Computed values

Formula  System  Functional  Dipole moment [D]
gaseous SiH2(SMe2)  name: (dimethyl sulfide)dihydridosilicon  ωB97M-V without VV10//ωB97X-D3(BJ)  4.66